First-principles data

We ran RPBE-D3(0) on r²SCAN+rVV10 geometries on one Br atom on a free-standing graphene sheet with a double-vacancy defect (remark: r2SCAN+rVV10 missed the one such barrier measured; bonds of the sheet break open; partly strain, at r2SCAN+rVV10's lattice constant) and found that its relative energy ΔE at the permeation TS (vs. free atom) is 1.75 eV, its transition-state energy for crossing the sheet vs. ½ Br$_2$ is 2.86 eV and its energy at the transition state for passing through, with respect to adsorption on the pristine sheet is 2.55 eV. We ran r²SCAN-D4/SMD//B3LYP-D4 on the cleavage of the Si–O bond by aqueous OH⁻ in the Si(OH)$_3$-OSiH$_3$ cluster model of SiO$_2$ (6 added explicit waters, c(etchant) = 1 mol/L, along the associative path) (remark: this method missed its lab check) and found that its maximum Gibbs energy rise from the reactants or any minimum to a later transition state at 25 °C is 56.2 kJ mol⁻¹ and its log10(k$_{Eyring}$/s⁻¹) per bond at 25 °C with 1 mol/L etchant is 3.0. We ran r²SCAN+rVV10//rev-vdW-DF2 on the reaction Hf(CH3)2(NH3)Cp2* → Hf(CH3)2Cp2* + NH3* on Hf/N-terminated HfN(100) (remark: the same calculation in rev-vdW-DF2 missed its lab check; an adsorbate's ring lies on the surface, and has nearly left its metal; no saddle was found on the path; the top lies below the separated reactants or products) and found that its ΔE$_{max}$ of the proposed path vs. adsorbed reactant is 0.70 eV. We ran DFT-PBEsol on tin segregated at the Cu(001)∥TiN(001) coincidence interface (areal solute density 1/0.83 nm⁻², commensurate 13:9 surface cells, θ = 33.7°, ε(TiN) = 1.5%, 1.5%) (remark: the same calculation in r2SCAN missed its lab check; an idealized interface, with no sites tried inside the TiN) and found that its Rice-Wang change in cleavage work per impurity atom (negative when embrittling), impurity left on the TiN side of the cleaved interface is 1.05 eV.